DFT results

According to RPBE, substitutional Mo in hexagonal close-packed Ti (remark: the same calculation in PBEsol missed its lab check) has a relaxation volume of -2.4 Å³, a slope of the formation energy with tensile biaxial strain in the (001) plane of 14 meV/%, a slope of the formation energy with tensile strain under uniaxial stress along [100] (minimum over orientations) of -43 meV/% and a slope of the formation energy with tensile strain under uniaxial stress along [100] (maximum over orientations) of 28 meV/%.
At the r2SCAN level, zirconium-doped wurtzite GaN (12.5% of the cation sites) with 4.17% compensating cation vacancies (stress-free, one quasi-random Ga40Zr6N48 cell) (remark: the same calculation in r2SCAN+rVV10 missed its lab check) shows an optical permittivity perpendicular to c of 5.69 and an optical permittivity along c of 5.82.
According to r2SCAN, an In atom (neighbours O at 2.11, 2.12, 2.17, 2.20, 2.23 and 2.48 Å; nearest metal Ga at 3.01 Å; 5.54 Å from the defect) at an O vacancy (charge +1; the missing O was bonded to 2 Ga and 1 Zn; nearest metals Ga at 1.7 Å, Zn at 2.9 Å, Ga at 3.0 Å, Ga at 3.1 Å and Ga at 3.3 Å) in a-InGaZnO (In:Ga:Zn = 1:3:2) (remark: a learned potential made the glass; this form is never the stable one in HSE06) has a net s spin on the atom (in its PAW sphere) of 0.002 electrons, a net p spin on the atom (in its PAW sphere) of 0.001 electrons and a net d spin on the atom (in its PAW sphere) of 0.001 electrons.
According to LDA, dual cation-doped m-Hf0.5Zr0.5O2 (P21/c) with Al on 12.5% and Ce on 6.25% of cation sites and charge-compensating vacancies on 3.12% of O sites (stress-free, one quasi-random Hf13Zr13Al4Ce2O62 cell) (remark: not checked against measurements) has an energy relative to the polar Pca21 phase of -37.0 meV per formula unit.
According to scalar-relativistic CCSD(T), an isolated system of one neutral tin atom and one neutral osmium atom (lowest electronic state found, relative to the separate atoms) (remark: not checked against measurements; lacks spin-orbit coupling, which matters here) has an interaction energy (1.1 Å apart) of 191.2 eV, an interaction energy (1.2 Å apart) of 123.9 eV, an interaction energy (1.3 Å apart) of 80.31 eV, an interaction energy (1.4 Å apart) of 52.04 eV, an interaction energy (1.5 Å apart) of 33.68 eV and an interaction energy (1.6 Å apart) of 21.21 eV.
According to LAK on r2SCAN geometries, a Ga atom (with a share of the trapped electrons; neighbours O at 1.84, 1.85 and 1.97 Å; nearest metal Ga at 2.46 Å; 1.34 Å from the defect) at an O vacancy (charge 0; the missing O was bonded to 1 In and 2 Ga; nearest metals Ga at 1.3 Å, Ga at 1.6 Å, In at 2.2 Å, In at 3.4 Å and Ga at 3.4 Å) in a-InGaZnO (In:Ga:Zn = 1:4:1) (remark: such values missed their lab check; a learned potential made the glass) has a quadrupole coupling C_Q of ⁷¹Ga of 28.3 MHz and a field-gradient asymmetry η of 0.55.
According to r2SCAN, the Σ9 (114)[1-10] symmetric tilt grain boundary in bcc Mo (pulled along its normal at 0 K with the lateral lattice held, 36-site bicrystal 4.5 Å across at its narrowest with boundaries 14 Å apart, 450 eV cutoff, strain counted from the clean bicrystal's length, tension positive) has a normal stress (at 0% strain) of 0.1 GPa, a normal stress (at 3% strain) of 9.8 GPa, a normal stress (at 6% strain) of 17.8 GPa, a normal stress (at 9% strain) of 23.9 GPa and a normal stress (at 12% strain) of 27.4 GPa.
According to ωB97M-V without VV10//ωB97X-D3(BJ), gaseous GeMe3(vinyl) (name: trimethyl(vinyl)germane) (remark: not checked against measurements) has a mean static electronic polarizability of 14.1 Å³.
At the HSE06 on r2SCAN geometries level, an O atom (bonded to 1 Ga and 2 Zn at 1.80 to 1.97 Å) in a-InGaZnO4 model prepared by cooling at 270 K/ps (defect-free, quenched sample 8) (remark: such values missed their lab check; a learned potential made the glass) shows a quadrupole coupling C_Q of ¹⁷O of 4.71 MHz.
According to HSE06, Ti replacing In next to interstitial O in bixbyite In2O3 in Ia-3 (charge 0, spin 1/2, on the In site with 6 O at a mean 2.19 Å, about C1 symmetry, nucleus: In with 6 O at 2.13 to 2.25 Å, 3.03 Å from the atom with the most spin) (remark: this charge is never the stable one; the isotropic part lacks core polarization) has a principal ¹¹⁵In hyperfine value (smallest in size) of -44.1 MHz, a principal ¹¹⁵In hyperfine value (middle in size) of -44.4 MHz and a principal ¹¹⁵In hyperfine value (largest in size) of -48.6 MHz.
According to DD-PBE0 on HSE06 geometries, a monovacancy next to the O interstitial in Si (charge +1, spin 1/2, about C2v symmetry, nucleus: Si with 4 Si at 2.33 to 2.38 Å, 2.33 Å from the atom with the most spin, mean of 2 alike) has a net spin on the atom (in its Voronoi cell) of 0.005 electrons.
According to LDA, an SnS-type monolayer of GeSe (at +4% strain along the armchair axis with the other axis held, relaxed from a polar start) (remark: not checked against measurements) has a lattice constant along the armchair axis of 4.187 Å, a lattice constant along the zigzag axis of 3.913 Å, a thickness between its outer atomic planes of 2.56 Å, a polar displacement of the metals along the armchair axis of 0.333 Å, an in-plane 2D polarization of 352 pC/m and an effective charge of a metal atom over its polar displacement of 5.4 e.